r2SCAN+rVV10 with HSE06 band edges run on K3AlAs2 in P-1, Al on As's site, site 2i at 0.3 0.66 0.81 finished: zero-phonon energy for hole capture at a centre of charge -1 = 0.73 eV, Franck-Condon shift dFC for capture of a hole by a center of charge -1 = 0.27 eV, avg. phonon energy (h⁺ capture at q = -1) = 27 meV, lower limit of the Huang-Rhys parameter for hole capture at q = -1 = 10.3, classical energy barrier for hole capture by multiphonon emission at charge -1 = 0.19 eV, emission maximum assuming radiative hole capture by a center of charge -1 = 0.46 eV
DFT-r2SCAN run on Zr6ON2 in Pnnm, No. 58 finished: volume = 16.1 Å³/atom
DFT-r2SCAN run on NbO2 in I41/a, Nb and O on each other's sites, charge: 0 (remark: ends as another defect, in which an exchanged atom lies far from the site that it was given) finished: energy required to interchange two atoms on nearby lattice sites = 9.54 eV
DFT-HSE06 run on CaSb2F8 in C2/m, No. 12, (20-1)-oriented surface, top layer F, then F, from the bulk band edges finished: E_vac − E_VBM = 6.99 eV
DFT-r2SCAN run on Gd(SO4)(OH) in P21/c, (10-1) surface, ending in O (out of O4H2) over O (out of GdO), S, O, Gd (out of GdO), O, O3H2 (out of O4H2) and O finished: occupied surface-state level above the bulk VBM = 0.77 eV, mean in-plane tensile surface stress = 0.8 N/m
DFT-HSE06 run on LiTaO3 in Pnma, Ta on Li's site finished: (4+/3+) charge transition level above the VBM = 3.12 eV, (4+/3+) charge transition level below the CBM = 1.12 eV, (3+/2+) charge transition level above the VBM = 3.71 eV, (3+/2+) charge transition level below the CBM = 0.53 eV
DFT-HSE06 run on praseodymium gallate (PrGaO3) in Pnma, No. 62, (001)-oriented surface, top layer 2 O, then O, from the bulk band edges (remark: 4f levels left out) finished: conduction band minimum below the vacuum level = 1.88 eV
r2SCAN with HSE06 band edges run on Y(CN2)F in P21/m, No. 11, O dopant on a N site, defect on 2e at 0.56, 0.25, 0.78, at the chemical potentials of the phases the host would decompose to finished: midgap formation energy = 2.40 eV